Calculated properties

Crystal, Symmetry, Case, Theory, Result
Cd2GeSiN4, I-42m, +1.5% biaxial strain in the (001) plane, r2SCAN, cell parameter a 4.452 Å; cell length c 10.21 Å; mass per unit volume 6.263 g/cm³; mean nearest-neighbour distance 1.910 Å; minimum first-shell coordination distance d_min of N 1.778 Å; longest center-to-vertex distance in the N coordination polyhedron 1.906 Å
MnCo2Bi3S6, C2/m, -, PBEsol, cell parameter a 5.850 Å; unit cell dimension b 10.14 Å; cell length c 8.155 Å; mass per unit volume 7.020 g/cm³; mean nearest-neighbour distance 2.390 Å; angle β between the conventional lattice vectors a and c 104.1 °
Pb2SnHg2Se5, I4mm, -, r2SCAN, cell parameter a 4.239 Å; cell length c 29.79 Å; mass per unit volume 8.245 g/cm³; mean nearest-neighbour distance 2.905 Å
Ca3Au2Zn2Sb4, P-3m1, -1.2% biaxial strain in the (0001) plane, r2SCAN, cell parameter a 4.533 Å; cell length c 15.71 Å; mass per unit volume 6.722 g/cm³; mean nearest-neighbour distance 2.830 Å; minimum first-shell coordination distance d_min of Sb 2.639 Å; longest center-to-vertex distance in the Sb coordination polyhedron 2.781 Å
C10H8I2N2Pt, C2/c, -, HSE06+D3, cell parameter a 17.51 Å; unit cell dimension b 9.847 Å; cell length c 7.654 Å; mass per unit volume 3.293 g/cm³; mean nearest-neighbour distance 1.301 Å; angle β between the conventional lattice vectors a and c 112.4 °
TiW2Mo4Al, R3m, -, r2SCAN, cell parameter a 4.464 Å; cell length c 43.40 Å; mass per unit volume 10.99 g/cm³; mean nearest-neighbour distance 2.693 Å; minimum first-shell coordination distance d_min of Mo 2.656 Å; longest center-to-vertex distance in the Mo coordination polyhedron 3.191 Å
HfZrTi6Ge4, Amm2, -, r2SCAN, cell parameter a 5.294 Å; unit cell dimension b 5.292 Å; cell length c 14.63 Å; mass per unit volume 6.865 g/cm³; mean nearest-neighbour distance 2.690 Å
Ta8W, I4/mmm, -, r2SCAN, cell parameter a 9.892 Å; cell length c 3.281 Å; mass per unit volume 16.88 g/cm³; mean nearest-neighbour distance 2.822 Å